Computed values

| Compound | Space group | Method | Calculated E_g [eV] | measured |
|---|---|---|---|---|
| SnAg2TeSe2 | No. 36 | HSE06+D3 | 0.86 | - |
| Hg2CdZnSe4 | I-4 | HSE06 | 0.83 | - |
| Bi2ZnO6 | P42/mnm | r2SCAN | 0.00 | band gap 1.8 eV (approximate, n-type conducting) |
| ZnGaO5P | No. 58 | HSE06 | 4.37 | - |
| Li2Ca4SbAsO2 | P4/mmm | HSE06 | 1.10 | - |
| stannite-type ZnCu2GeTe4 | - | r²SCAN+rVV10 | 0.00 | - |
| SnIn3Cu2 | No. 42 | r2SCAN | 0.00 | - |
| SnPtS4 | No. 13 | r²SCAN+rVV10 | 1.46 | - |
| CuLiO2 | No. 12 | r²SCAN+U+rVV10 | 0.86 | - |
| InLiSe2 | No. 227 | DD-r²SCANH with spin-orbit coupling | 1.96 | InLiSe2 (Pna21): band gap 2.85 eV |
| RhMgGe | No. 129 | r2SCAN | 0.00 | - |
| Sr2LaGaV2O9 | C2 | r²SCANh | 1.43 | - |
| V3Cu2AgSr2O12 | No. 88 | r2SCAN | 1.14 | - |
| Zn3HgSb8 | No. 4 | r²SCAN+rVV10 | 0.67 | - |
| GaHg2MgCuTe5 | No. 5 | r2SCAN | 0.37 | - |
| YAM (Al2Y4O9) | - | r2SCAN | 5.03 | - |